Computed values

Task: estimate the r2SCAN meta-GGA result for In5PdRh4 in P4/mmm, no. 123.
Answer: mean Bader charge (Rh) -0.69 e, mean Bader charge (Pd) -0.60 e and mean Bader charge (In) 0.68 e

Task: estimate the r2SCAN meta-GGA result for beta-SnLi (remark: metallic, and in good metals electrons carry most of the heat).
Answer: electronic thermal conductivity by Wiedemann Franz at 300 K 34 W/(m K), bulk over shear modulus 2.09, longitudinal sound speed 3.61 km/s, transverse sound speed 1.95 km/s, mean sound speed 2.18 km/s, Debye temperature 234 K and minimum lattice thermal conductivity 0.55 W/(m K)

Q: What does r²SCAN+rVV10 give for TlY2CuTe4 in Cmcm?
A: The computed least direct gap is 1.05 eV and the computed band gap with spin-orbit coupling is 0.72 eV.

Task: estimate the r²SCAN+rVV10 result for ordered Y2SbTe0.5Se0.5 in P2/m, no. 10.
Answer: reflectance (450 nm) 32 %, reflectance (550 nm) 29 %, reflectance (633 nm) 24 % and reflectance (650 nm) 23 %

Task: estimate the r2SCAN meta-GGA result for CaIrB2O6 in R-3, no. 148.
Answer: shear modulus 54.9 GPa, Young's modulus 146 GPa, Poisson ratio 0.33, density 5.48 g/cm³, hydrostatic bulk modulus 132 GPa and universal anisotropy index 1.4

Q: What does r²SCAN+rVV10 give for PuCs2I2Cl4 in I4/mmm, no. 139?
A: The sizes of spin moments (with spin-orbit coupling, Pu) is 3.94 μB.

Task: estimate the r2SCAN meta-GGA result for RhSb in P63/mmc, no. 194.
Answer: mean Bader basin volume (Rh) 17.9 Å³ and mean Bader basin volume (Sb) 20.4 Å³

Task: estimate the r2SCAN meta-GGA result for IrTaSi in P21/m, no. 11.
Answer: states at the Fermi level 0.32 per eV per atom

Task: estimate the r²SCAN+rVV10 result for GaTl3Br6 in Cmc21, no. 36.
Answer: mean Bader basin volume (Tl) 33.7 Å³, mean Bader basin volume (Ga) 12.7 Å³ and mean Bader basin volume (Br) 40.0 Å³

Q: What does r2SCAN meta-GGA give for Sr2Mg3Zn in R-3m?
A: The resistivity times mean free path along worst axis is 14.8 ×10⁻¹⁶ Ω m².

Q: What does r2SCAN meta-GGA give for SrGeV2O8 in C2/c, no. 15?
A: The volume is 14 Å³/atom.

Task: estimate the r2SCAN meta-GGA result for In3Pt2La3 in P-62m, no. 189.
Answer: reflectance (450 nm) 43 %, reflectance (550 nm) 51 %, reflectance (633 nm) 60 % and reflectance (650 nm) 62 %

Q: What does r2SCAN meta-GGA give for SnAgCu in Immm, no. 71?
A: The states at Fermi level with spin-orbit coupling is 0.36 per eV per atom.

Task: estimate the HSE06 hybrid DFT result for Li4Ni3FeP4O16 in Pm, no. 6.
Answer: computed least direct gap 3.34 eV

Task: estimate the r²SCAN+rVV10 shifted to the HSE06 gap result for GdNa2KI6 in C2, no. 5.
Answer: refractive index at long wavelengths 1.79, electronic permittivity 3.21, refractive index at 589 nm 1.83, birefringence at long wavelengths 0.014, birefringence at 589 nm 0.016 and Abbe number 28

Task: estimate the r2SCAN meta-GGA result for ZnAuLa in P-6m2, no. 187.
Answer: states at the Fermi level 0.80 per eV per atom

Q: What does r2SCAN meta-GGA give for Co2Gd2Br in P-6m2, no. 187?
A: The resistivity times mean free path along worst axis is 48.7 ×10⁻¹⁶ Ω m² and the spin polarisation of current is -24 %.

Task: estimate the r2SCAN meta-GGA result for MgSc8C4 in C2/m, no. 12.
Answer: site moments (Mg) -0.04 μB

Q: What does r2SCAN meta-GGA give for Mo4Ta3 in R-3m, no. 166?
A: The reflectance (450 nm) is 56 %, the reflectance (550 nm) is 57 %, the reflectance (633 nm) is 60 % and the reflectance (650 nm) is 60 %.

Q: What does r2SCAN meta-GGA give for Ni4CaSbP2 in P4/mmm, no. 123?
A: The bulk modulus is 122 GPa.

Q: What does r2SCAN meta-GGA give for Al3FeHf3Si2 in P-62m, no. 189?
A: The largest spin moment within a sphere is 0.99 μB.

Q: What does r2SCAN meta-GGA give for CsRbHg2F8 in I-4?
A: The electrons per atom (filled shells, Cs 5p) is 6.0, the band centre from the valence band top (filled shells, Cs 5p) is -5.31 eV, the electrons per atom (filled shells, Rb 4p) is 6.0, the band centre from the valence band top (filled shells, Rb 4p) is -7.86 eV, the electrons per atom (filled shells, Hg 5d) is 9.5 and the band centre from the valence band top (filled shells, Hg 5d) is -5.39 eV.

Q: What does r²SCAN shifted to the HSE06 gap + spin-orbit coupling give for BiSe2 in C2/m, no. 12?
A: The refractive index at 589 nm (at 33° from c) is 4.22, the refractive index at 589 nm (at 51° from a) is 4.28 and the refractive index at 589 nm (along b) is 4.52.

Task: estimate the r2SCAN meta-GGA result for YRuIrGe2 in I-4m2.
Answer: states at the Fermi level 0.33 per eV per atom